Simulation summary

Compound & Space group & Theory & Width of the energy range where the principal components of Re ε differ in sign [eV] & Mean imaginary part of the interband dielectric function from 800 to 2500 nm \\
\hline
IrMg$_2$ & I4/mmm, #139 & r²SCAN & 0.00 & 14 \\
InAu$_2$Ba$_2$ & C2/c, #15 & r²SCAN & 0.00 & 37 \\
AgTi$_2$C & R$\bar{3}$m, #166 & r²SCAN & 0.00 & 45 \\
ZnAgSr$_4$ & P4/mmm, #123 & r²SCAN & 0.00 & 21 \\
PtV$_2$Ti & P4$_2$/mmc, #131 & r²SCAN & 0.00 & 63 \\
Y$_4$CPSe$_2$ & P2/m, #10 & r²SCAN & 0.01 & 1.1 \\
SnAg$_5$Mg$_2$ & I4/mmm, #139 & r²SCAN & 0.00 & 53 \\
Mg$_8$Sb & I4/mmm, #139 & r²SCAN & 0.00 & 61 \\
BaPd6Si4 & P-6m2 & r²SCAN & 0.00 & 41 \\
AlRhCa & Pnma, #62 & r²SCAN & 0.00 & 36 \\
ScMgCu4Sn2 & P4/mmm & r²SCAN & 0.00 & 30 \\
Al$_5$Pd$_4$Ru & P4/mmm, #123 & r²SCAN & 0.00 & 27 \\
Ga$_3$Mg$_5$La & Cmcm, #63 & r²SCAN & 0.00 & 49 \\
CuPd$_3$ & I4/mmm, #139 & r²SCAN & 0.00 & 59 \\
ZnMg$_{11}$La & C2/m, #12 & r²SCAN & 0.00 & 62 \\
Al$_5$PtMg & P4/mmm, #123 & r²SCAN & 0.00 & 56 \\